Crystal & Symmetry & Case & Method & Remark & Result \\
\hline
glassy InGaZnO4 & - & O atom (bonded to 1 In, 2 Ga and 1 Zn; to 2 Ga and 1 Zn without the defect; 3.10 Å from the defect) at an O vacancy holding one H (charge -1; as H on metal; the missing O was bonded to 1 In and 2 Ga; nearest metals Ga at 1.5 Å, Zn at 1.6 Å, Zn at 2.3 Å, Ga at 2.5 Å and Ga at 3.0 Å) & r2SCAN & such values missed their lab check; a learned potential made the glass; metals trap two of the electrons, and in HSE06 such forms are almost never as stable as charge +1 & quadrupole coupling C_Q of ¹⁷O 3.33 MHz; field-gradient asymmetry η 0.65 \\
β-Si3N4(0001) with NH2 and NH coverages of 6.0 and 6.0 nm⁻² & - & band of the antisymmetric deformation of CH3 bonded to C (mixed with the antisymmetric deformation of CH3 bonded to N; scissor of CH2 bonded to C and N; 7 modes per cell) at the reacting site after the step N-H* + Hf(NEtMe)4 → N-Hf(NEtMe)3* + HNEtMe, 1.5 nm² cell & r2SCAN+rVV10 & such values missed their lab check in r2SCAN+rVV10; the product may have lower forms & harmonic wavenumber (intensity-weighted mean) 1481 cm-1; harmonic wavenumber with D in place of H 1068 cm-1 \\
MoO(acac)* → MoO* + acac* on Mo(110) & - & acac: acetylacetonate & harmonic transition-state theory on rev-vdW-DF2 & this method missed its lab check on barriers; the barrier may be far too high, as the path may not begin at the reactant's lowest pose & log10 of the forward rate constant in s⁻¹ (200 °C) 2.5; log10 of the forward rate constant in s⁻¹ (300 °C) 4.3; log10 of the forward rate constant in s⁻¹ (400 °C) 5.6; log10 of the backward rate constant in s⁻¹ (300 °C, per site at unit coverages) 8.9 \\
Rh(111) with 4.0 F per nm² on its terrace & - & etch step *RhF3 + *F → RhF4(g) (the Rh is an adatom, and takes F from the terrace), 0.99 nm² cell & rev-vdW-DF2//r2SCAN+rVV10 & not checked against measurements; a higher saddle may lie on the way; its electronic state is in doubt; r2SCAN+rVV10's magnetism here may be an artefact & activation barrier 0.39 eV; reverse barrier (from the adsorbed products) 0.54 eV \\
hydrogenated amorphous silicon carbonitride (SiCN:H) with 39% H (modelled as Si36N22C28H54) & - & reaction Si-CH3 + H2 → Si-H + CH4 of one molecule with one Si-CH3 bond, at one 1.87 Å bond picked as typical, with the attacked Si bonded to 2 N and 2 C, and the leaving C to 3 H and 1 Si at angles of 107°, 111° and 115° to the bond & r2SCAN on r2SCAN+rVV10 geometries & the same calculation in r2SCAN+rVV10 missed its lab check on reaction energies; the glass is a bond-switching model & reaction energy (from the free gas and the empty glass, with the by-product removed to the gas, negative if favourable) -0.38 eV \\
gaseous Si(SiCl3)⁻ & - & triplet, anion of: (trichlorosilyl)silicon & ωB97M-V//ωB97X-D3(BJ) & the singlet is spin-contaminated, so the true gap is probably about twice this & electronic energy of the singlet relative to the triplet 0.30 eV \\
Pbcn HfO2 & - & clamped to the polar phase's (001) plane at -3% biaxial strain, in its own lowest orientation & HSE06 on r2SCAN+rVV10 geometries & not checked against measurements & energy relative to the polar Pca21 film -83.7 meV per formula unit \\
pair of neutral Zn and Rh atoms in vacuum & - & lowest electronic state found, classical scattering by the repulsive part of the potential, by centre-of-mass energy & scalar-relativistic LDA & not checked against measurements & momentum-transfer cross section (at 100 eV) 4.10 Å²; momentum-transfer cross section (at 300 eV) 2.60 Å²; momentum-transfer cross section (at 1000 eV) 1.43 Å²; momentum-transfer cross section (at 3000 eV) 0.783 Å² \\
Ag & Fm-3m & slip by 1/6[11-2] on (111), beside an intrinsic fault, as in twinning & r2SCAN & - & slip vector length 1.676 Å \\
elementary step CH3N(C)CH2CCH2* + O* → CH3N(C)CH2CCH* + OH* on Ni(111) & - & - & r2SCAN+rVV10//rev-vdW-DF2 & the same calculation in rev-vdW-DF2 missed its lab check & activation barrier from the separately adsorbed reactants 0.88 eV \\
gas-phase dissociation SnH2(tBu) → SnH2 + tBu & - & - & PBE0-D3(BJ)//ωB97X-D3(BJ) & not checked against measurements & bond dissociation energy at 0 K 1.29 eV \\
Si(OH)3-OSn(OH)3 in water & - & before any attack on the bond shown by the dash & B3LYP-D4/C-PCM & - & Si-O distance (bond to the leaving group) 1.633 Å \\
wurtzite GaN(0001) film sandwiched between two Ta(110) electrodes under short-circuit boundary conditions & - & 8 cation planes thick, bcc Ta strained to fit the film, single domain, planes counted from the interface that the polarization points away from & r2SCAN+rVV10 & not checked against measurements; an interface reacted & mean cation Bader charge in cation plane 1 0.75 e; mean cation Bader charge in cation plane 2 1.61 e; mean cation Bader charge in cation plane 3 1.62 e; mean cation Bader charge in cation plane 4 1.62 e; mean cation Bader charge in cation plane 5 1.62 e; mean cation Bader charge in cation plane 6 1.61 e \\
Si substituting for Co at the coincidence interface of Si-terminated CoSi2(111) with Si-terminated 3C-SiC(111) & - & one antisite atom per 1.10 nm², matched at 9:13 surface cells, rotated by 13.9°, SiC strained by 1.5% and 1.5% & RPBE & not checked against measurements; an idealized interface, with no sites tried inside the SiC & segregation energy from a substitutional site in bulk CoSi2 (negative if bound) (most stable site) -0.18 eV \\
zinc-blende GeSi & F-43m & Sr on Ge's site & r2SCAN & - & unpaired electrons (charge 0) 0.0; unpaired electrons (charge -1) 1; unpaired electrons (charge -2) 0.0; local moment on the Sr atom (charge -1, in its PAW sphere) 0.06 μB \\
diamond-cubic Ge & Fd-3m & Y on Ge's site, charge +1, Y relaxed off the site & HSE06 & from a small supercell, whose images affect the defect strongly; rough, as an atom is too loosely held to be harmonic & stretching force constant between Y and Ge (the 2 nearest Ge among the neighbors of Y and of its starting site) 5.9 eV/Å²; stretching force constant between Y and Ge (the 3rd to 4th nearest Ge among the neighbors of Y and of its starting site) 4.7 eV/Å² \\